HSE06 (partly with r²SCAN force constants) + T-matrix and Boltzmann transport run on 4H-SiC (P6_3mc, No. 186), Pt dopant on a Si site, 4H polytype, Si(h) site, q = +2, no phonon-carrier scattering, directionally averaged (remark: the same calculation in r2SCAN missed its lab check on dopants that give free carriers; the defect's scattering is probably a little low; from a small supercell, whose images affect the defect strongly) finished: threshold defect concentration (lowering the lattice thermal conductivity at 300 K by 10%) = 1.2e+18 cm⁻³, threshold defect concentration (lowering the lattice thermal conductivity at 300 K by 50%) = 3e+19 cm⁻³
HSE06 (partly with r²SCAN force constants) + T-matrix and Boltzmann transport run on ZB InP, Nb dopant on an In site, +2 charge state, excluding phonon scattering by free carriers (remark: the same calculation in r2SCAN missed its lab check on dopants that give free carriers; the defect's scattering is probably a little low; from a small supercell, whose images affect the defect strongly) finished: threshold defect concentration (lowering the lattice thermal conductivity at 300 K by 10%) = 3.2e+18 cm⁻³, threshold defect concentration (lowering the lattice thermal conductivity at 300 K by 50%) = 4.2e+19 cm⁻³
PBEsol (partly with r²SCAN force constants) + T-matrix and Boltzmann transport run on wurtzite GaN (P6_3mc, No. 186), Cu at an interstitial site, defects of charge +1, no scattering by free electrons or holes, mean over crystal directions (remark: the same calculation in r2SCAN missed its lab check on dopants that give free carriers; the defect's scattering is probably a little low) finished: threshold defect concentration (lowering the lattice thermal conductivity at 300 K by 10%) = 5.1e+18 cm⁻³, threshold defect concentration (lowering the lattice thermal conductivity at 300 K by 50%) = 7.9e+19 cm⁻³
r²SCAN + T-matrix and Boltzmann transport run on monoclinic Ga2O3, Sc dopant on a Ga site, charge-neutral defects at octahedral gallium sites, mean over crystal directions (remark: this method missed its lab check) finished: threshold defect concentration (lowering the lattice thermal conductivity at 300 K by 10%) = 3.9e+20 cm⁻³
HSE06 (partly with r²SCAN force constants) + T-matrix and Boltzmann transport run on zinc indium gallium oxide (ZnInGaO4) (R3m, No. 160), Pt dopant on an In site, ordered approximant, +1 charged defect, excl. free-carrier scattering, directional avg. (remark: the same calculation in r2SCAN missed its lab check on dopants that give free carriers; the defect's scattering is probably a little low; the real, disordered material conducts heat much less well) finished: threshold defect concentration (lowering the lattice thermal conductivity at 300 K by 10%) = 1.1e+20 cm⁻³